Calculations on Sn_Ge in triclinic ordered GeSe0.25S0.75 [P-1, No. 2] (ordered compound, not a random alloy, Wyckoff site 2i, 3 × S at d_avg = 2.44 Å) with r2SCAN+rVV10 yield a Bader charge on Sn for defect charge state q = 0 of 1.05 e.

Calculations on a top Sn atom (originally bonded to 6 F) carrying 2 OCH3 (the surface has 2 F fewer) on (001)-oriented SnF4 surface (1.65 nm² surface cell) with r2SCAN+rVV10 yield a Sn Bader charge of 2.72 e, a summed ligand Bader charge of -1.10 e, a Δz of the Sn atom (positive outward) of 0.23 Å, a shortest bond length between the Sn atom and the surface of 2.06 Å and a residual coordination number of the Sn atom to the surface of 3.